{"formula": "amorphous SiO2 surface at a coverage of 4.1 Si-CH3 groups per nm²", "case": "C atom (in a molecule with no bond to the surface; bonded to H and 2 C; one of 5 alike) of intact adsorbed benzaldehyde, adsorbate coverage of 0.69 per nm²", "xc": "r2SCAN ΔSCF on r2SCAN+rVV10 geometries", "remark": "its lab check passed, but had no case like this; one small patch, and a learned potential made the glass; at best metastable, as a reacted form is lower", "C 1s core-level binding energy (CLBE, from the surface's pre-adsorption vacuum level, aligned to one measured peak) [eV]": 289.67}